First-principles data

Within RPBE//rev-vdW-DF2, the splitting of adsorbed MoBr2 into adsorbed MoBr and one bromine adatom on the silicon-terminated (10-11) plane of hexagonal MoSi2 (remark: this method puts whole depositions too far uphill; the surface itself rearranges) is found to have a reaction energy relative to isolated adsorbed species, without coadsorbate interactions of -0.32 eV.